intermetallic Hf3Cu (P4/mmm), Zn on the Cu site (Zn_Cu), site fraction 1/8 by DFT (PBEsol) => substitution energy 0.02 eV
Pt2Au (I4/mmm), (110) surface, 7.9 Å film by BEEF-vdW (remark: doubtful: it includes the strain energy of another functional's geometry) => surface energy σ 1.44 J/m2